First-principles data

- CoRhNiAg in Cmm2: HSE12s magnetic moment 0.92 μB per atom